DFT results

r2SCAN + spin-orbit coupling gives VCoNiPt [Pmmm] an orbital moments (spins along b, Ni) of 0.009 μB.
r²SCAN gives iridium-193 Mössbauer spectra of tetragonal Ir₂Rh₄La [I4/mmm, tetragonal] a quadrupole splitting (Ir) of 0.35 mm/s, a field gradient Vzz (Ir) of 2.25 ×10²¹ V/m² and a field gradient's asymmetry (Ir) of 0.00.
r2SCAN + spin-orbit coupling predicts that tetragonal Pt₅NiNb [P4/mmm, tetragonal] has an orbital moments (spins along c, Ni) of 0.006 μB and an orbital moments (spins along [110], Ni) of 0.030 μB.
r2SCAN+rVV10 shifted to the HSE06 gap gives HfCl2 [P21/m] a direct absorption at 589 nm of 26 per μm.
r2SCAN + spin-orbit coupling predicts that orthorhombic Mn₂HfSiC [Cmcm, orthorhombic] has a magnetic anisotropy constant of 0.12 MJ/m³ and a magnetic anisotropy energy of 0.024 meV per magnetic atom.
r2SCAN + spin-orbit coupling predicts that orthorhombic Pt₂RhV [Amm2, orthorhombic] has a magnetic anisotropy constant of 2.11 MJ/m³ and a magnetic anisotropy energy of 0.75 meV per magnetic atom.
r2SCAN+rVV10 predicts that BiFeO₃(112̄0) grown on hexagonal Si₃N₄(101̄0) has a shortest distance across of 1.64 Å.
r2SCAN + spin-orbit coupling predicts that electron carriers in trigonal ordered Cd₀.₂Zn₀.₈Te [P3m1, trigonal] has a highest power factor over relaxation time (300 K) of 1.7 ×10¹⁰ W/(m K² s).